one-shot HSE06 on r²SCAN+rVV10 orbitals and geometries gives a free-standing (100) film of 6 cation layers cut from antipolar orthorhombic (Pbca) HfO2 (indexed on a 10.0 × 5.2 × 5.0 Å cell, with 1 H2O taken up on each face per 26 Å² cell) (remark: the same calculation in r2SCAN+rVV10 missed its lab check; the bare film is only metastable) a mean H2O uptake energy per molecule, relative to the adsorbate-free film (negative if downhill) of -1.824 eV.
HSE06 on r²SCAN+rVV10 geometries predicts that a Pca2_1 Hf0.5Zr0.5O2 (011) slab in vacuum (8 cation layers) (spontaneous polarization along c, Hf and Zr ordered in alternate planes, 1 × (3 O substituted by 2 N) on both faces per 37 Å²) (remark: not checked against measurements; includes the effect of the field from its faces' net charge; the bare film is only metastable) has a reaction energy per 3 O replaced by 2 N in the bare film, consuming NH3 and releasing H2O (negative if favorable) of 3.653 eV.
one-shot HSE06 on r²SCAN+rVV10 orbitals and geometries predicts that a freestanding (001)-oriented tetragonal ZrO2 (P42/nmc) thin film with a thickness of 6 cation layers (indexed with a = 3.6 Å, b = 3.6 Å, c = 5.2 Å, coverage of 1 HCl per 26 Å² on each surface) (remark: not checked against measurements; the film left that phase as it relaxed, and what it became depends on the search; the bare film is only metastable) has a mean HCl uptake energy per molecule, relative to the adsorbate-free film (negative if downhill) of -1.668 eV.